P6_3mc ZnO, (0001)-oriented film, +2% biaxial strain
functional: r2SCAN+rVV10
mean Bader net atomic charge on zinc: 1.29 e
mean Bader net atomic charge on oxygen: -1.29 e

wurtzite Zn<sub>0.67</sub>Mg<sub>0.33</sub>O doped with Hf (4.17% of cation sites), charge-compensated by cation vacancies (4.17% of cation sites), 0 GPa, Zn<sub>28</sub>Mg<sub>16</sub>Hf<sub>2</sub>O<sub>48</sub> quasirandom supercell, single configuration
functional: r2SCAN+rVV10
mean Bader net atomic charge on zinc: 1.28 e
mean Bader net atomic charge on magnesium: 1.74 e
mean Bader net atomic charge on hafnium: 2.61 e
mean Bader net atomic charge on oxygen: -1.43 e

chemically disordered fcc Cu<sub>0.75</sub>Zn<sub>0.25</sub>
functional: r²SCAN
average Bader atomic charge of Zn: 0.18 e
average Bader atomic charge of Cu: -0.06 e

Zn-doped monoclinic ZrO<sub>2</sub> (P21/c) with Zn on 3.12% of cation sites and charge-compensating vacancies on 1.56% of O sites, lattice-matched to the polar phase's (001) plane under -2% biaxial strain, own minimum-energy orientation, cation disorder from a single Zr<sub>31</sub>ZnO<sub>63</sub> SQS
functional: r2SCAN+rVV10
mean Bader net atomic charge on zinc: 1.37 e
mean Bader net atomic charge on zirconium: 2.67 e
mean Bader net atomic charge on oxygen: -1.34 e

rock-salt ZnO doped with 8.33 at.% Cd (cation basis), 0 GPa, Zn<sub>44</sub>Cd<sub>4</sub>O<sub>48</sub> quasirandom supercell, single configuration
functional: r2SCAN+rVV10
mean Bader net atomic charge on zinc: 1.33 e
mean Bader net atomic charge on cadmium: 1.27 e
mean Bader net atomic charge on oxygen: -1.33 e

B3-type Zn<sub>0.67</sub>Mg<sub>0.33</sub>O:Ga with cation-site occupancies of 12.5% Ga and 6.25% compensating vacancies, 0 GPa, Zn<sub>23</sub>Mg<sub>16</sub>Ga<sub>6</sub>O<sub>48</sub> quasirandom supercell, single configuration
functional: r2SCAN+rVV10
mean Bader net atomic charge on zinc: 1.27 e
mean Bader net atomic charge on magnesium: 1.73 e
mean Bader net atomic charge on gallium: 1.90 e
mean Bader net atomic charge on oxygen: -1.42 e

Mg-doped wurtzite ZnO (25% of cations replaced), dopants in full columns along [0001], Zn<sub>36</sub>Mg<sub>12</sub>O<sub>48</sub> supercell, zero stress
functional: r2SCAN+rVV10
mean Bader net atomic charge on zinc: 1.28 e
mean Bader net atomic charge on magnesium: 1.74 e
mean Bader net atomic charge on oxygen: -1.39 e

wurtzite ZnO with S on 4.17% of the anion sites, stress-free, Zn48O46S2 cell
functional: r2SCAN+rVV10
mean Bader net atomic charge on zinc: 1.28 e
mean Bader net atomic charge on oxygen: -1.29 e
mean Bader net atomic charge on sulfur: -1.01 e

Li and Al co-doped wurtzite ZnO (25% and 25% of cation sites, respectively), 0 GPa, Zn<sub>24</sub>Li<sub>12</sub>Al<sub>12</sub>O<sub>48</sub> quasirandom supercell, single configuration
functional: r2SCAN+rVV10
mean Bader net atomic charge on zinc: 1.28 e
mean Bader net atomic charge on lithium: 0.89 e
mean Bader net atomic charge on aluminum: 2.56 e
mean Bader net atomic charge on oxygen: -1.50 e